Computed values

When a two-dimensional crystal of VMg2I6 (P-31m) (number of layers: 1) is calculated with rVV10, the E_f is -1.12 eV atom⁻¹.
We ran PBEsol on the (101) surface of Ti5Ga3 (I4/mcm) (4.4 Å film) and found that its magnetic moment is 0.00 Bohr magnetons per atom.
When a (110)-oriented CuTa surface (P4/nmm) (slab thickness = 7.9 Å) is calculated with HSE03, the calculated E_g is 0.00 eV.
When the (001) surface of MgS2 (Pa-3) (9.1 Å film) is calculated with PBEsol, the ionization potential (IP) is 5.57 eV.
We ran r²SCAN on Pb3Mg2Se3TeS (Imm2) and found that its E_f is -0.86 eV atom⁻¹.
We ran PBEsol on a Ca-on-Mg substitution (site 2 of 2) in Sc9Mg3O2 (P-3m1) (site fraction 1/6) and found that its density of states within about 0.4 eV of the Fermi energy is 1.103 states/eV per atom.
When Nb2VC2 (P4/mbm) is calculated with r²SCAN-L, the cell volume per atom is 11.2 Å³ per atom.
When BaRu2O6 (P-31m) is calculated with HSE06 (remark: doubtful: the average over energy may be far from the value at the Fermi level itself, and can even change the other way), the density of states within about 0.4 eV of the Fermi energy is 0.391 states/eV per atom.
We ran HSE06 on the (101) surface of Cs2TeI4 (I4/mmm) (6.4 Å film) and found that its ionization potential (IP) is 5.58 eV.
We ran HSE06 on a Ta-on-Hf substitution (next to 4 C and 2 N) in NbHf2CN2 (I4mm) (site fraction 1/10) and found that its density of states within about 0.4 eV of the Fermi energy is 0.251 states/eV per atom.
When Mg11InY16Ga4 (I4/mmm) is calculated with r²SCAN+rVV10, the density of states within about 0.4 eV of the Fermi energy is 0.772 states/eV per atom.
When a neutral Ru-on-La antisite (3-fold site) in CaLa2Ru (C2/m) (24-atom cell) is calculated with rev-vdW-DF2, the density of states within about 0.4 eV of the Fermi energy is 0.875 states/eV per atom.